1. O_i point defect near the interface of a-Al<sub>2</sub>O<sub>3</sub> on a-InGa<sub>3</sub>Zn<sub>2</sub>O<sub>8</sub>, 2.2 Å from interface 1 inside amorphous InGa<sub>3</sub>Zn<sub>2</sub>O<sub>8</sub>, coordinated by 1 Al + 1 In + 1 Zn in the +2 charge state and by 2 Al + 1 Ga + 1 Zn in the -2 state: TASK (remark: one site in one model; the glass itself may hold the carrier; includes a wider rearrangement of the stack; the defect moves or rebonds away from this site; not converged with the cell's size; its depth differs with its charge; the same calculation in HSE06 missed its lab check) thermodynamic transition level ε(0/-2) relative to the valence band maximum of amorphous InGa<sub>3</sub>Zn<sub>2</sub>O<sub>8</sub> 0.69 eV
2. F_i point defect near the interface of a-HfO<sub>2</sub> on a-InGa<sub>3</sub>Zn<sub>2</sub>O<sub>8</sub>, host a-InGa<sub>3</sub>Zn<sub>2</sub>O<sub>8</sub>, depth from interface 1: 5.4 Å, bonded neighbors: 1 Ga at q = +1, 2 Zn at q = -1: r2SCAN meta-GGA (remark: one site in one model; a metastable level in HSE06; the glass itself may hold the carrier; the same calculation in HSE06 missed its lab check) thermodynamic transition level ε(0/-1) relative to the valence band maximum of amorphous InGa<sub>3</sub>Zn<sub>2</sub>O<sub>8</sub> 0.01 eV